Computed values

perovskite SrZrO3 supercell of 8 formula units with 1 Sr vacancy and 1 O vacancy, lowest-energy ordering sampled, stress-free Pm structure, pseudocubic axes labeled so that a ≤ b ≤ c by PBEsol on r2SCAN+rVV10 geometries (remark: this method missed its lab check) → optical permittivity along a 4.53, optical permittivity along b 4.58, optical permittivity along c 4.40
Ruddlesden-Popper Sr4Ti3O10 with 1 Ca for Sr in 2 formula units, stress-free, space group P1, the ideal Ruddlesden-Popper cell's axes a ≤ b by DFT-PBEsol (remark: the same calculation in PBEsol on the r2SCAN+rVV10 structure missed its lab check) → optical permittivity along a 5.72, optical permittivity along b 5.72, optical permittivity along c 5.50
perovskite BaTiO3 with 1 Ce for Ti in 8 formula units, stress-free, space group R3m, pseudocubic axes a ≤ b ≤ c by DFT (LDA) (remark: the same calculation in PBEsol on the r2SCAN+rVV10 structure missed its lab check) → optical permittivity along a 5.76, optical permittivity along b 5.76, optical permittivity along c 5.76
perovskite SrZrO3 with 2 Nd for Sr and 1 Sr vacancy in 8 formula units, lowest arrangement found, stress-free, space group Pm, pseudocubic axes a ≤ b ≤ c by PBEsol on r2SCAN+rVV10 geometries (remark: this method missed its lab check) → optical permittivity along a 4.66, optical permittivity along b 4.68, optical permittivity along c 4.77
anatase-based superlattice with TiO2 and GeO2 layers parallel to the (001) plane, I-4m2 phase, stress-free 5/1 cation-layer sequence, a ≤ b along the ideal anatase cell axes by DFT-PBEsol (remark: the same calculation in PBEsol on the r2SCAN+rVV10 structure missed its lab check) → optical permittivity along a 6.34, optical permittivity along b 6.34, optical permittivity along c 5.96
rutile cell of 16 TiO2 formula units in which 1 Bi and 1 Ta occupy Ti sites, lowest-energy configuration found, relaxed to zero stress, space group P1, parent rutile axes with a ≤ b by DFT-PBEsol (remark: the same calculation in PBEsol on the r2SCAN+rVV10 structure missed its lab check; the rutile cell can't hold a distortion that may lower it) → optical permittivity along a 7.17, optical permittivity along b 7.18, optical permittivity along c 8.47
anatase TiO2 co-doped with 1 La and 1 Sb on Ti sites per 16 formula units, most favorable arrangement found, cell and ions relaxed, space group Pm, axes referred to ideal anatase, a ≤ b by DFT (LDA) (remark: the same calculation in PBEsol on the r2SCAN+rVV10 structure missed its lab check; functionals give different space groups) → optical permittivity along a 6.28, optical permittivity along b 6.34, optical permittivity along c 5.75
(La, Sc) co-substituted perovskite BaTiO3 (1 La on Ba sites and 1 Sc on Ti sites per 8 formula units), 1 SQS cell, unstressed, sp. gr. R3m, a_pc ≤ b_pc ≤ c_pc by DFT (LDA) (remark: the same calculation in PBEsol on the r2SCAN+rVV10 structure missed its lab check) → optical permittivity along a 6.04, optical permittivity along b 6.04, optical permittivity along c 6.04
perovskite SrHfO3 with 1 Zn for Hf and 2 La for Sr in 8 formula units, lowest arrangement found, stress-free, space group P1, pseudocubic axes a ≤ b ≤ c by PBEsol on r2SCAN+rVV10 geometries (remark: this method missed its lab check) → optical permittivity along a 4.53, optical permittivity along b 4.59, optical permittivity along c 4.57
Ruddlesden-Popper-type Sr4Ti3O10 with hafnium substituting for 2 of the titanium atoms in 2 formula units, most stable ordering found, fully relaxed to zero stress, space group P21/c, a ≤ b in the undistorted Ruddlesden-Popper cell by DFT-PBEsol (remark: the same calculation in PBEsol on the r2SCAN+rVV10 structure missed its lab check; the Ruddlesden-Popper cell can't hold tilts that may lower it) → optical permittivity along a 5.09, optical permittivity along b 5.09, optical permittivity along c 5.02
perovskite SrHfO3 supercell of 8 formula units with 1 Hf replaced by In and another 1 by Nb, lowest-energy configuration found, zero stress, space group P-1, pseudocubic axes with a ≤ b ≤ c by DFT (LDA) (remark: the same calculation in PBEsol on the r2SCAN+rVV10 structure missed its lab check) → optical permittivity along a 4.54, optical permittivity along b 4.58, optical permittivity along c 4.55
perovskite SrZrO3 with Sr partly replaced by 1 La and 1 K in 8 formula units, lowest-energy ordering sampled, stress-free Pm structure, pseudocubic axes labeled so that a ≤ b ≤ c by DFT (LDA) (remark: the same calculation in PBEsol on the r2SCAN+rVV10 structure missed its lab check) → optical permittivity along a 4.68, optical permittivity along b 4.70, optical permittivity along c 4.72
(Sr, Hf) co-substituted perovskite CaTiO3 (1 Sr on Ca sites and 1 Hf on Ti sites per 8 formula units), single stress-free SQS cell, P1, axes a_pc ≤ b_pc ≤ c_pc by DFT (LDA) (remark: the same calculation in PBEsol on the r2SCAN+rVV10 structure missed its lab check) → optical permittivity along a 6.01, optical permittivity along b 5.98, optical permittivity along c 5.97
(La, Al) co-substituted perovskite BaTiO3 (1 La on Ba sites and 1 Al on Ti sites per 8 formula units), 1 SQS cell, unstressed, sp. gr. R3m, a_pc ≤ b_pc ≤ c_pc by DFT-PBEsol (remark: the same calculation in PBEsol on the r2SCAN+rVV10 structure missed its lab check) → optical permittivity along a 6.04, optical permittivity along b 6.04, optical permittivity along c 6.04
(001) rs-MgO/rs-BeO SL, 2 and 1 cation planes in turn, stress-free, space group Cm, pseudocubic axes a ≤ b by DFT-PBEsol (remark: the same calculation in PBEsol on the r2SCAN+rVV10 structure missed its lab check; the rock-salt cell is probably only metastable; functionals give different forms of the rock-salt cell) → optical permittivity along a 3.16, optical permittivity along b 3.16, optical permittivity along c 3.20
layered Ruddlesden-Popper perovskite Sr4Hf3O10, film with 0% equibiaxial strain in the (001) plane, P21/c symmetry, Ruddlesden-Popper prototype cell axes, a ≤ b by DFT (LDA) (remark: the same calculation in PBEsol on the r2SCAN+rVV10 structure missed its lab check; the Ruddlesden-Popper cell can't hold tilts that may lower it) → optical permittivity along a 4.30, optical permittivity along b 4.30, optical permittivity along c 4.27